First-principles data

When a Zn atom (bonded to 4 O; 3.85 Å from the defect) at an O vacancy (charge +2; the missing O was bonded to 1 In, 1 Ga and 1 Zn; nearest metals Ga at 2.1 Å, Zn at 2.1 Å, In at 2.5 Å, Ga at 3.0 Å and Zn at 3.4 Å) in glassy InGaZnO₄ is calculated with HSE06 on r2SCAN geometries (remark: such values missed their lab check; a learned potential made the glass), the ⁶⁷Zn quadrupolar coupling constant C_Q is 19.7 MHz.
When the reaction Si-C + H2O → Si-OH + H-C of one molecule with one Si-C bond in amorphous SiOCN with 11 at.% H (Si₄₀O₄₀N₁₈C₁₀H₁₄ model) (at one 1.86 Å bond picked as typical, with the attacked Si bonded to 2 O, 1 N and 1 C, and the leaving C to 2 H and 2 Si at angles of 109°, 110° and 112° to the bond, with the molecule beside it, before it reacts) is calculated with r2SCAN+rVV10 (remark: the glass is a bond-switching model), the Si···C separation of the attacked centre and the leaving atom is 1.86 angstrom, the Si–O_mol distance at the attacked Si is 5.34 angstrom, the distance d(O–H) between the molecule's O and the H being transferred is 0.97 angstrom and the distance between the leaving-group carbon and the transferring hydrogen is 3.78 angstrom.